First-principles data

Calculations on a Ga_As-C_As pair in gallium arsenide (GaAs) (charge 0, spin 1/2, about Cs symmetry, nucleus: As with 4 Ga at 2.45 to 2.47 Å, 4.02 Å from the atom with the most spin, mean of 2 alike) with r²SCAN on HSE06 geometries (remark: probably depends on the cell's size; the sign means little, as η is near 1) yield an arsenic-75 quadrupolar coupling constant C_Q of 16.6 MHz.